MgZn2O3 (Cm, No. 8), -1.6% (001) biaxial strain by LDA => mean in-plane stress σ_∥ (positive = tensile) -3.660 GPa
Ni5Ge3 (C2/c, No. 15) by LAK => density of states N(E) averaged over approximately E_F ± 0.4 eV 0.521 states/eV per atom